Within GGA-PBEsol, Cu2 Ir2 Ni1 (No. 12) (remark: doubtful: it relaxed to a cell whose proportions differ from the given one's by over 8%) is found to have a volume per atom of 12.5 A^3/atom.

ordered Al<sub>0.5</sub>In<sub>0.25</sub>Ga<sub>0.25</sub>As<sub>0.25</sub>Sb<sub>0.75</sub> (No. 38) was studied in GGA-PBEsol, where its volume per atom equals 28.7 A^3/atom.